At the vdW-DF3-opt2 level, TiVW2N2 in Imm2 shows a volume of 11.5 Å³ per atom.

At the r2SCAN+D3(BJ) level, LiNbO3-type magnesium titanium trioxide shows a formation energy of -3.26 eV per atom. In experiments on MgTiO3 (R-3), the formation enthalpy is -1576.2 kJ/mol.

At the GGA-PBEsol level, Ti4GeC2Sb in P-6m2 shows a calculated band gap of 0.00 eV.

According to r²SCAN, Ge8SiC in Imm2 (-1.2% biaxial strain in the (001) plane) (remark: without LO-TO splitting) has a highest zone-center phonon frequency of 516 cm⁻¹.

According to GGA-PBEsol, TaNb2Au6 in R-3m has a volume of 16.8 Å³ per atom.

At the r²SCAN level, SnSi3 in Fmm2 shows a volume of 24.7 Å³ per atom.

At the r²SCAN level, cadmium(II) telluride in R3m shows a lowest optical phonon at the zone centre (negative if imaginary) of 24.24 cm⁻¹.

At the HSE12 level, V2Pt3Pd in Pmm2 shows a density of states within about 0.4 eV of the Fermi level of 0.467 states/eV per atom.